Within r2SCAN, rhombohedral LiO₄RbY₂ in R3m, rhombohedral is found to have a total magnetic moment per atom of 0.0 μB/atom.

tetragonal H₂₄Mg₁₀Os₄Si in I4/m, tetragonal was studied in r2SCAN, where its total magnetic moment per atom equals 0.0 μB/atom.

Within r2SCAN, CoPt4CuAl2 in I4/mmm is found to have a total magnetic moment per atom of 0.0 μB/atom.

Within r2SCAN, tetragonal As₄Ni₃Pr₂ in P4̄m2, tetragonal (remark: 4f moments left out) is found to have a total magnetic moment per atom of 0.0 μB/atom.

LaTeI in Pmmn was studied in rev-vdW-DF2, where its total magnetic moment per atom equals 0.0 μB/atom.

cubic Al₆O₁₂PtSr₄ in I4̄3m, cubic was studied in r2SCAN, where its total magnetic moment per atom equals 0.0 μB/atom.

orthorhombic CsGe₅Sr₄ in Cmcm, orthorhombic was studied in PBE, where its total magnetic moment per atom equals 0.0 μB/atom.

orthorhombic Cs₂O₂Zn in Ibam, orthorhombic was studied in r2SCAN, where its total magnetic moment per atom equals 0.0 μB/atom.

Within PBEsol, hexagonal SiTcZr in P6̄2m, hexagonal is found to have a total magnetic moment per atom of 0.0 μB/atom.

LaRh3B2 in P6/mmm was studied in r²SCAN+rVV10, where its total magnetic moment per atom equals 0.0 μB/atom.

tetragonal ordered AgBr₀.₅Cl₀.₅ in P4/mmm, tetragonal was studied in r²SCAN+rVV10, where its total magnetic moment per atom equals 0.0 μB/atom.

Within r²SCAN+rVV10, Ba2SmInTe5 in Cmc21 (remark: 4f moments left out) is found to have a total magnetic moment per atom of 0.0 μB/atom.

Within r²SCAN+rVV10, hexagonal Al₂BaO₄ in P6₃22, hexagonal is found to have a total magnetic moment per atom of 0.0 μB/atom.

orthorhombic O₃PdSr₂ in Immm, orthorhombic was studied in r2SCAN, where its total magnetic moment per atom equals 0.0 μB/atom.

UIr3B4 in P63/m was studied in r2SCAN, where its total magnetic moment per atom equals 0.0 μB/atom.

Within rev-vdW-DF2, monoclinic Te₃Th in P2₁/m, monoclinic is found to have a total magnetic moment per atom of 0.0 μB/atom.